First-principles data

Formula, Space group, System, Functional, Remark, Direction-averaged optical dielectric constant, Static refractive index n(0) averaged over directions
ordered Ga0.75Al0.25P0.25As0.75, Pmm2, "+3% biaxial strain in the (001) plane, other dimensions held", DFT (r2SCAN), doubtful, 10.83, 3.291
ordered Rb0.75Na0.25I2, Cm, -, DFT (r2SCAN), -, 4.651, 2.157